A sheet of SnPtS$_{2}$Se$_{2}$ (space group #10) (3 monolayers) was studied in r2SCAN+rVV10, where its electron effective mass m* equals 0.56 m_0.